Relaxed structures from a DFT study of CH3O adsorbed on Ru(10-15) precovered with 8.9 CO per nm²

They can include metastable forms and reference structures, such as a clean host or a free molecule. Learned potentials proposed many of the starting structures, and made any amorphous part.

A slab (C13H3O13Ru80), relaxed in rev-vdW-DF2 with the first 40 atoms held:
109
Lattice="12.5651 0 0 -1.1695 10.7792 0 0 0 25" pbc="T T F"
Ru 6.883 0.747 6
Ru 6.591 3.442 6
Ru 6.299 6.136 6
Ru 6.006 8.831 6
Ru 0.308 0.034 6.134
Ru 0.016 2.728 6.134
Ru -0.276 5.423 6.134
Ru -0.569 8.118 6.134
Ru 4.544 1.856 6.803
Ru 4.252 4.551 6.803
Ru 3.96 7.246 6.803
Ru 3.667 9.941 6.803
Ru 10.535 1.143 6.937
Ru 10.242 3.838 6.937
Ru 9.95 6.533 6.937
Ru 9.657 9.227 6.937
Ru 2.498 0.271 7.607
Ru 2.205 2.966 7.607
Ru 1.913 5.661 7.607
Ru 1.621 8.355 7.607
Ru 8.196 2.252 7.741
Ru 7.903 4.947 7.741
Ru 7.611 7.642 7.741
Ru 7.318 10.337 7.741
Ru 0.159 1.381 8.411
Ru -0.134 4.075 8.411
Ru -0.426 6.77 8.411
Ru -0.718 9.465 8.411
Ru 6.149 0.667 8.544
Ru 5.857 3.362 8.544
Ru 5.564 6.057 8.544
Ru 5.272 8.752 8.544
Ru 10.385 2.49 9.214
Ru 10.092 5.185 9.214
Ru 9.8 7.88 9.214
Ru 9.508 10.574 9.214
Ru 3.81 1.777 9.348
Ru 3.518 4.471 9.348
Ru 3.225 7.166 9.348
Ru 2.933 9.861 9.348
Ru 8.336 0.905 10.013
Ru 8.048 3.602 9.982
Ru 7.747 6.292 10.007
Ru 7.472 8.989 9.989
Ru 1.763 0.198 10.133
Ru 1.46 2.878 10.122
Ru 1.18 5.583 10.118
Ru 0.873 8.273 10.111
Ru 5.999 1.987 10.781
Ru 5.695 4.734 10.788
Ru 5.412 7.4 10.767
Ru 5.124 10.103 10.766
Ru 11.968 1.3 10.915
Ru 11.672 4.009 10.922
Ru 11.378 6.685 10.886
Ru 11.091 9.37 10.921
Ru 3.946 0.437 11.644
Ru 3.627 3.122 11.551
Ru 3.035 8.507 11.565
Ru 9.632 2.41 11.701
Ru 9.341 5.103 11.688
Ru 3.359 5.814 11.652
Ru 9.057 7.803 11.684
Ru 8.761 10.487 11.702
Ru 1.546 1.542 12.343
Ru 1.346 4.208 12.434
Ru 0.979 6.931 12.418
Ru 0.758 9.658 12.434
Ru 7.58 0.829 12.475
Ru 7.344 3.523 12.53
Ru 6.995 6.204 12.475
Ru 6.763 8.915 12.534
Ru 11.845 2.614 13.169
Ru 11.494 5.321 13.215
Ru 11.199 8.051 13.217
Ru 10.963 10.775 13.166
Ru 5.301 1.911 13.313
Ru 5.014 4.654 13.327
Ru 4.713 7.306 13.324
Ru 4.422 10.037 13.314
C 1.232 10.197 14.202
C 7.977 3.576 14.321
C 1.801 3.981 14.267
C 1.228 7.026 14.309
C 7.402 8.989 14.33
C 11.023 1.191 14.44
C 10.287 6.572 14.36
C 6.161 0.598 14.71
C 5.515 6.123 14.742
O 4.806 3.233 14.758
C 11.386 4.104 14.769
C 4.317 8.643 14.822
C 10.908 9.2 14.786
O 9.512 6.488 15.238
O 10.281 1.11 15.342
O 1.476 10.503 15.292
O 8.296 3.599 15.429
O 2.025 3.865 15.396
O 7.731 9.035 15.432
O 1.402 7.071 15.45
O 6.63 0.718 15.785
O 5.975 6.094 15.826
O 11.298 3.938 15.921
O 10.83 9.374 15.937
O 4.054 8.632 15.965
C 4.954 3.225 16.191
H 6.013 3.287 16.47
H 4.516 2.291 16.566
H 4.404 4.085 16.593

A slab (C13H3O13Ru80), relaxed in rev-vdW-DF2 with the first 40 atoms held:
109
Lattice="12.5651 0 0 -1.1695 10.7792 0 0 0 25" pbc="T T F"
Ru 6.883 0.747 6
Ru 6.591 3.442 6
Ru 6.299 6.136 6
Ru 6.006 8.831 6
Ru 0.308 0.034 6.134
Ru 0.016 2.728 6.134
Ru -0.276 5.423 6.134
Ru -0.569 8.118 6.134
Ru 4.544 1.856 6.803
Ru 4.252 4.551 6.803
Ru 3.96 7.246 6.803
Ru 3.667 9.941 6.803
Ru 10.535 1.143 6.937
Ru 10.242 3.838 6.937
Ru 9.95 6.533 6.937
Ru 9.657 9.227 6.937
Ru 2.498 0.271 7.607
Ru 2.205 2.966 7.607
Ru 1.913 5.661 7.607
Ru 1.621 8.355 7.607
Ru 8.196 2.252 7.741
Ru 7.903 4.947 7.741
Ru 7.611 7.642 7.741
Ru 7.318 10.337 7.741
Ru 0.159 1.381 8.411
Ru -0.134 4.075 8.411
Ru -0.426 6.77 8.411
Ru -0.718 9.465 8.411
Ru 6.149 0.667 8.544
Ru 5.857 3.362 8.544
Ru 5.564 6.057 8.544
Ru 5.272 8.752 8.544
Ru 10.385 2.49 9.214
Ru 10.092 5.185 9.214
Ru 9.8 7.88 9.214
Ru 9.508 10.574 9.214
Ru 3.81 1.777 9.348
Ru 3.518 4.471 9.348
Ru 3.225 7.166 9.348
Ru 2.933 9.861 9.348
Ru 8.333 0.904 10.008
Ru 8.047 3.601 9.984
Ru 7.749 6.293 10.008
Ru 7.472 8.991 9.992
Ru 1.766 0.193 10.119
Ru 1.46 2.89 10.122
Ru 1.178 5.578 10.126
Ru 0.875 8.272 10.111
Ru 5.999 1.988 10.784
Ru 5.696 4.734 10.785
Ru 5.42 7.4 10.765
Ru 5.121 10.102 10.768
Ru 11.955 1.286 10.893
Ru 11.682 3.995 10.925
Ru 11.367 6.695 10.897
Ru 11.093 9.383 10.918
Ru 3.62 3.127 11.552
Ru 3.353 5.806 11.646
Ru 3.037 8.515 11.565
Ru 3.947 0.431 11.65
Ru 9.632 2.409 11.696
Ru 9.341 5.103 11.696
Ru 9.059 7.798 11.694
Ru 8.767 10.493 11.693
Ru 1.324 4.231 12.324
Ru 1.566 1.561 12.431
Ru 0.986 6.9 12.437
Ru 0.754 9.625 12.411
Ru 7.583 0.835 12.474
Ru 7.341 3.523 12.535
Ru 6.998 6.204 12.475
Ru 6.764 8.914 12.536
Ru 11.813 2.665 13.189
Ru 11.537 5.327 13.187
Ru 11.22 8.032 13.211
Ru 10.924 10.724 13.208
Ru 5.3 1.915 13.317
Ru 4.988 4.657 13.316
Ru 4.716 7.308 13.311
Ru 4.428 10.039 13.327
C 1.8 1.996 14.273
C 7.99 3.592 14.321
C 1.412 6.619 14.275
C 7.39 8.979 14.336
C 1.238 9.777 14.251
C 10.935 1.172 14.394
C 10.376 6.602 14.418
C 6.12 0.604 14.735
O 4.757 3.245 14.745
C 5.565 6.116 14.706
C 11.538 3.964 14.759
C 4.364 8.643 14.829
C 10.804 9.36 14.76
O 10.174 1.126 15.283
O 9.632 6.47 15.312
O 1.975 2.227 15.394
O 8.326 3.628 15.424
O 1.674 6.451 15.389
O 7.706 9.01 15.443
O 1.468 9.868 15.378
O 6.565 0.733 15.818
O 6.055 6.094 15.779
O 11.513 3.979 15.929
O 10.694 9.345 15.924
O 4.141 8.601 15.98
C 4.894 3.28 16.179
H 5.945 3.424 16.463
H 4.518 2.329 16.576
H 4.282 4.112 16.554

A slab (C13H3O13Ru80), relaxed in rev-vdW-DF2 with the first 40 atoms held:
109
Lattice="12.5651 0 0 -1.1695 10.7792 0 0 0 25" pbc="T T F"
Ru 6.883 0.747 6
Ru 6.591 3.442 6
Ru 6.299 6.136 6
Ru 6.006 8.831 6
Ru 0.308 0.034 6.134
Ru 0.016 2.728 6.134
Ru -0.276 5.423 6.134
Ru -0.569 8.118 6.134
Ru 4.544 1.856 6.803
Ru 4.252 4.551 6.803
Ru 3.96 7.246 6.803
Ru 3.667 9.941 6.803
Ru 10.535 1.143 6.937
Ru 10.242 3.838 6.937
Ru 9.95 6.533 6.937
Ru 9.657 9.227 6.937
Ru 2.498 0.271 7.607
Ru 2.205 2.966 7.607
Ru 1.913 5.661 7.607
Ru 1.621 8.355 7.607
Ru 8.196 2.252 7.741
Ru 7.903 4.947 7.741
Ru 7.611 7.642 7.741
Ru 7.318 10.337 7.741
Ru 0.159 1.381 8.411
Ru -0.134 4.075 8.411
Ru -0.426 6.77 8.411
Ru -0.718 9.465 8.411
Ru 6.149 0.667 8.544
Ru 5.857 3.362 8.544
Ru 5.564 6.057 8.544
Ru 5.272 8.752 8.544
Ru 10.385 2.49 9.214
Ru 10.092 5.185 9.214
Ru 9.8 7.88 9.214
Ru 9.508 10.574 9.214
Ru 3.81 1.777 9.348
Ru 3.518 4.471 9.348
Ru 3.225 7.166 9.348
Ru 2.933 9.861 9.348
Ru 8.338 0.902 10.01
Ru 8.051 3.598 9.991
Ru 7.751 6.291 9.998
Ru 7.467 8.992 9.992
Ru 1.764 0.196 10.114
Ru 1.47 2.892 10.116
Ru 1.181 5.577 10.12
Ru 0.885 8.273 10.121
Ru 5.992 2.022 10.784
Ru 5.703 4.721 10.763
Ru 5.413 7.395 10.774
Ru 5.121 10.088 10.788
Ru 11.946 1.295 10.891
Ru 11.684 3.995 10.923
Ru 11.369 6.688 10.896
Ru 11.09 9.383 10.919
Ru 3.625 3.119 11.612
Ru 3.334 5.812 11.63
Ru 3.056 8.5 11.59
Ru 3.915 0.421 11.669
Ru 9.638 2.412 11.688
Ru 9.35 5.106 11.694
Ru 9.063 7.788 11.688
Ru 8.762 10.493 11.687
Ru 1.327 4.241 12.322
Ru 0.674 9.622 12.345
Ru 1.526 1.569 12.415
Ru 0.982 6.902 12.432
Ru 7.59 0.839 12.474
Ru 7.337 3.54 12.54
Ru 7.018 6.219 12.461
Ru 6.792 8.87 12.542
Ru 11.794 2.658 13.198
Ru 11.53 5.338 13.199
Ru 11.221 8.038 13.199
Ru 10.917 10.727 13.193
Ru 5.341 1.909 13.287
Ru 4.962 4.649 13.334
Ru 4.729 7.266 13.344
Ru 4.467 10.042 13.347
C 2.543 10.144 13.577
C 1.74 1.823 14.301
C 8.054 3.724 14.288
C 1.36 6.817 14.303
C 7.509 8.884 14.296
O 1.607 9.888 14.327
C 10.948 1.205 14.421
O 6.654 0.75 14.492
C 10.456 6.578 14.485
C 4.87 3.316 14.796
C 11.596 3.971 14.77
C 5.438 6.001 14.811
C 10.98 9.37 14.767
C 4.46 8.586 14.854
O 10.213 1.118 15.331
O 1.906 1.957 15.437
O 8.427 3.821 15.376
O 9.765 6.506 15.426
O 1.591 6.771 15.433
O 7.882 8.887 15.389
C 6.94 0.786 15.915
O 4.698 3.079 15.934
O 11.611 3.983 15.941
O 5.869 6.034 15.903
O 10.985 9.389 15.936
O 4.31 8.667 16.015
H 7.394 1.754 16.157
H 6.47 10.755 16.15
H 5.997 0.654 16.461

A slab (C12O12Ru80), relaxed in rev-vdW-DF2 with the first 40 atoms held:
104
Lattice="12.5651 0 0 -1.1695 10.7792 0 0 0 25" pbc="T T F"
Ru 6.883 0.747 6
Ru 6.591 3.442 6
Ru 6.299 6.136 6
Ru 6.006 8.831 6
Ru 0.308 0.034 6.134
Ru 0.016 2.728 6.134
Ru -0.276 5.423 6.134
Ru -0.569 8.118 6.134
Ru 4.544 1.856 6.803
Ru 4.252 4.551 6.803
Ru 3.96 7.246 6.803
Ru 3.667 9.941 6.803
Ru 10.535 1.143 6.937
Ru 10.242 3.838 6.937
Ru 9.95 6.533 6.937
Ru 9.657 9.227 6.937
Ru 2.498 0.271 7.607
Ru 2.205 2.966 7.607
Ru 1.913 5.661 7.607
Ru 1.621 8.355 7.607
Ru 8.196 2.252 7.741
Ru 7.903 4.947 7.741
Ru 7.611 7.642 7.741
Ru 7.318 10.337 7.741
Ru 0.159 1.381 8.411
Ru -0.134 4.075 8.411
Ru -0.426 6.77 8.411
Ru -0.718 9.465 8.411
Ru 6.149 0.667 8.544
Ru 5.857 3.362 8.544
Ru 5.564 6.057 8.544
Ru 5.272 8.752 8.544
Ru 10.385 2.49 9.214
Ru 10.092 5.185 9.214
Ru 9.8 7.88 9.214
Ru 9.508 10.574 9.214
Ru 3.81 1.777 9.348
Ru 3.518 4.471 9.348
Ru 3.225 7.166 9.348
Ru 2.933 9.861 9.348
Ru 8.334 0.904 10
Ru 8.05 3.6 9.992
Ru 7.749 6.292 10.001
Ru 7.469 8.99 9.997
Ru 1.766 0.193 10.119
Ru 1.466 2.891 10.124
Ru 1.18 5.577 10.127
Ru 0.876 8.273 10.109
Ru 6.01 1.991 10.776
Ru 5.706 4.732 10.78
Ru 5.419 7.399 10.767
Ru 5.121 10.101 10.77
Ru 11.949 1.287 10.896
Ru 11.685 3.996 10.926
Ru 11.365 6.693 10.897
Ru 11.096 9.383 10.919
Ru 3.945 0.419 11.639
Ru 3.628 3.128 11.594
Ru 3.35 5.818 11.636
Ru 3.041 8.514 11.565
Ru 9.64 2.406 11.696
Ru 9.347 5.106 11.694
Ru 9.056 7.796 11.695
Ru 8.764 10.496 11.696
Ru 1.329 4.234 12.326
Ru 1.57 1.563 12.433
Ru 0.988 6.902 12.432
Ru 0.755 9.629 12.408
Ru 7.598 0.834 12.453
Ru 7.012 6.207 12.454
Ru 7.309 3.521 12.56
Ru 6.749 8.91 12.55
Ru 5.305 1.966 13.245
Ru 11.824 2.665 13.192
Ru 5.007 4.603 13.249
Ru 11.542 5.327 13.19
Ru 11.213 8.037 13.21
Ru 10.929 10.731 13.204
Ru 4.703 7.314 13.351
Ru 4.416 10.03 13.362
C 1.955 2.033 14.242
C 1.381 6.641 14.284
C 1.205 9.778 14.259
C 10.935 1.179 14.39
C 7.897 3.587 14.372
C 10.353 6.584 14.395
C 7.348 8.974 14.36
C 5.829 0.584 14.789
C 11.52 3.97 14.761
C 5.229 6.065 14.786
C 10.771 9.334 14.753
C 4.308 8.637 14.873
O 10.161 1.128 15.268
O 2.216 2.3 15.338
O 9.589 6.461 15.274
O 1.622 6.491 15.405
O 1.413 9.864 15.391
O 8.225 3.625 15.476
O 7.654 9.008 15.469
O 6.011 0.921 15.901
O 11.469 3.976 15.93
O 5.478 5.785 15.899
O 10.63 9.339 15.913
O 4.095 8.609 16.026
